Simulation summary

Crystal & System & Theory & Remark & Result \\
\hline
clean β-Si$_3$N$_4$(0001) surface & C atom (in C8H19N2Si; bonded to N and 3 C; one of 2 alike) of reacted SiH2(NHtBu)2 (split into C8H19N2Si (on N and Si), H (on Si) and 2 × H (on N)), coverage = 0.67/nm2 & r²SCAN on r²SCAN+rVV10 geometries & the surface is metastable, as it has a lower form; other products may be lower & Bader charge of C (ground state) 0.45 e; Bader charge of C (with the core hole, counting its charge) -0.68 e; adsorbate's gain of Bader electrons with the core hole (which overstates the charge transfer) 0.17; range of the initial-state C 1s shifts over the like atoms (highest less lowest) 0.22 eV \\
bare W(110) slab & C atom (bonded to H and 2 C, and to W of the surface; C-C 1.44 to 1.47 Å, C-surface W 2.19 Å; one of 2 alike) of intact adsorbed benzaldehyde, coverage = 0.88/nm2 & r²SCAN on r²SCAN+rVV10 geometries & - & Bader charge of C (ground state) -0.14 e; Bader charge of C (with the core hole, counting its charge) -1.26 e; adsorbate's gain of Bader electrons with the core hole (which overstates the charge transfer) 0.86 \\
pristine TiN(100) & C atom (in C4H10N; bonded to N and 3 C) of the adsorbed product of the step SiH2(NHtBu)2 → SiH2(NHtBu)* + NHtBu*, coverage = 0.86/nm2 & r²SCAN on r²SCAN+rVV10 geometries & the program warned about the relaxation's electronic state; the product may have lower forms; the hole is probably overscreened in this small cell & Bader charge of C (with the core hole, counting its charge) -0.64 e; adsorbate's gain of Bader electrons with the core hole (which overstates the charge transfer) 0.49 \\
hydroxylated anatase TiO$_2$(001) surface (4.7 terminal OH/nm²) & C atom (in C11H24N3Zr; bonded to 3 H and N; one of 6 alike) of reacted ZrCp(NMe2)3 (turned into C11H24N3Zr (with H from the slab, on O)), coverage = 0.78/nm2 & r²SCAN on r²SCAN+rVV10 geometries & the real surface's full reconstruction is left out; other products may be lower & Bader charge of C (ground state) 0.45 e; Bader charge of C (with the core hole, counting its charge) -0.73 e; adsorbate's gain of Bader electrons with the core hole (which overstates the charge transfer) 0.07; range of the initial-state C 1s shifts over the like atoms (highest less lowest) 0.84 eV \\
bare Cu(111) slab & C atom (in CH2; bonded to 2 H, and to 3 Cu of the surface) of the adsorbed product of the step Me* → CH2* + H* (earlier: Me is adsorbed alone), coverage = 1.14/nm2 & r²SCAN on r²SCAN+rVV10 geometries & the product may have lower forms & Bader charge of C (ground state) -0.59 e; Bader charge of C (with the core hole, counting its charge) -1.25 e; adsorbate's gain of Bader electrons with the core hole (which overstates the charge transfer) 0.97 \\
silylated SiO$_2$ (α-cristobalite, (101) face) with 2.4 –OSi(CH₃)₃ and 2.4 residual OH per nm² & surface C atom (bonded to 3 H, and to Si of the adsorbate; 1.1 Å below the adsorbate-free surface's top heavy atom) beside reacted SiCl2 (turned into CH3Cl2Si (with CH3 from the slab, on Si)), coverage = 0.61/nm2 & r²SCAN on r²SCAN+rVV10 geometries & one of several forms of this termination; other products may be lower & Bader charge of C (ground state) -0.78 e; Bader charge of C (with the core hole, counting its charge) -1.41 e \\
amorphous Ta2O5 with 4.7 OH per nm² & C atom (in C4H10Al; bonded to 3 H and C; C-C 1.53 Å) of the adsorbed product of the step O-H* + AlEt3 → O-AlEt2* + C2H6, coverage 0.79 per nm² & r²SCAN on r²SCAN+rVV10 geometries & one small patch, and a learned potential made the glass; the surface is metastable, as it has a lower form; the product may have lower forms & Bader charge of C (ground state) 0.07 e; Bader charge of C (with the core hole, counting its charge) -1.07 e; adsorbate's gain of Bader electrons with the core hole (which overstates the charge transfer) 0.09 \\
Ru(0001), with a full layer of H in fcc hollows & C atom (in C12H31MoN4, which has no bond to the surface; bonded to 3 H and N; C-N 1.45 Å) of reacted Mo(NtBu)2(NMe2)2 (turned into C12H31MoN4 (with H from the slab, with no bond to the surface)), coverage 0.63 per nm² & r²SCAN on r²SCAN+rVV10 geometries & other products may be lower & Bader charge of C (ground state) 0.31 e \\
hexagonal La$_2$O$_3$(0001) hydroxylated to 10.0 OH groups/nm² & C atom (in C7H12HfNO; bonded to 3 H and N; one of 2 alike) of the adsorbed product of the step O-Hf(C5H5)(NMe2)2* + H2O → O-Hf(C5H5)(NMe2)(OH)* + HNMe2 (earlier: HfCp(NMe2)3 binds at O-H and loses NMe2 as HNMe2), coverage = 0.83/nm2 & r²SCAN on r²SCAN+rVV10 geometries & one of several forms of this termination; the surface is metastable, as it has a lower form; the product may have lower forms; a little less sure, as it converged slowly & Bader charge of C (with the core hole, counting its charge) -0.76 e; adsorbate's gain of Bader electrons with the core hole (which overstates the charge transfer) 0.15 \\
adsorbate-free Ge(100) with buckled Ge-Ge dimers in a p(2×2) arrangement & C atom (bonded to H and 2 C; C-C 1.38 to 1.48 Å) of intact adsorbed Pt(MeCp)Me3, coverage = 0.78/nm2 & r²SCAN on r²SCAN+rVV10 geometries & partly dissociated, with a bond stretched by over 18%; at best metastable, as a reacted form is lower; less sure, as electrons probably drifted into a level that the hole pulls down & Bader charge of C (with the core hole, counting its charge) -1.21 e; adsorbate's gain of Bader electrons with the core hole (which overstates the charge transfer) 0.38 \\
Y$_2$O$_3$(111) (bixbyite, fluorinated, bridging F at 3.1 nm⁻²) & C atom (in C5HF6O2; bonded to 3 F and C; C-F 1.33 to 1.38 Å, C-C 1.53 Å) of reacted hexafluoroacetylacetone (enol) (split into C5HF6O2 (on Y) and H (on O)), coverage = 0.52/nm2 & r²SCAN on r²SCAN+rVV10 geometries & other products may be lower; less sure, as electrons probably drifted into a level that the hole pulls down & Bader charge of C (with the core hole, counting its charge) 0.86 e; adsorbate's gain of Bader electrons with the core hole (which overstates the charge transfer) 0.15 \\
Si$_{0.5}$Ge$_{0.5}$(100) passivated with OH on the Si end and H on the Ge end of every dimer, switching sides from one dimer to the next in the row & C atom (in C5H2F6O2; bonded to 3 F and C; one of 2 alike) of reacted hexafluoroacetylacetone (enol) (inserted into a surface Ge-Si bond), coverage = 0.82/nm2 & r²SCAN on r²SCAN+rVV10 geometries & one random arrangement of the alloy; other products may be lower & Bader charge of C (ground state) 1.85 e; range of the initial-state C 1s shifts over the like atoms (highest less lowest) 0.34 eV \\
amorphous Al$_2$O$_3$ surface at a coverage of 7.2 OH per nm² & C atom (in a molecule with no bond to the surface; bonded to 3 C and Ru; one of 2 alike) of intact adsorbed tricarbonyl(2,3-dimethylbutadiene)ruthenium, coverage = 0.90/nm2 & r²SCAN on r²SCAN+rVV10 geometries & one small patch, and a learned potential made the glass; the surface is metastable, as it has a lower form & Bader charge of C (ground state) 0.01 e; Bader charge of C (with the core hole, counting its charge) -1.19 e; adsorbate's gain of Bader electrons with the core hole (which overstates the charge transfer) 0.07; range of the initial-state C 1s shifts over the like atoms (highest less lowest) 0.08 eV \\
bare Ta(110) slab & C atom (in C6H18HfN3; bonded to 3 H and N; C-N 1.47 Å; one of 5 alike) of the adsorbed product of the step Hf(NMe2)4 → Hf(NMe2)3* + NMe2*, coverage = 0.81/nm2 & r²SCAN on r²SCAN+rVV10 geometries & the product may have lower forms & Bader charge of C (ground state) 0.25 e; Bader charge of C (with the core hole, counting its charge) -0.82 e; adsorbate's gain of Bader electrons with the core hole (which overstates the charge transfer) 0.61; range of the initial-state C 1s shifts over the like atoms (highest less lowest) 0.34 eV \\
bare ($\bar{1}$11) surface of monoclinic ZrO$_2$ & C atom (bonded to 2 H, C and Zn, and to Zr of the surface) of intact adsorbed ZnEt2, coverage = 0.75/nm2 & r²SCAN on r²SCAN+rVV10 geometries & - & Bader charge of C (ground state) -0.37 e; Bader charge of C (with the core hole, counting its charge) -1.18 e; adsorbate's gain of Bader electrons with the core hole (which overstates the charge transfer) 0.19 \\
fluorinated monoclinic HfO2(001), with 7.6 bridging F per nm² & C atom (in C4F5; bonded to 2 C, and to O of the surface) of reacted hexafluorobutadiene (split into C4F5 (on Hf and O) and F (on Hf)), coverage 0.95 per nm² & r²SCAN on r²SCAN+rVV10 geometries & one of several forms of this termination; the surface is metastable, as it has a lower form; other products may be lower & Bader charge of C (ground state) 0.84 e; Bader charge of C (with the core hole, counting its charge) -0.61 e; adsorbate's gain of Bader electrons with the core hole (which overstates the charge transfer) 0.62 \\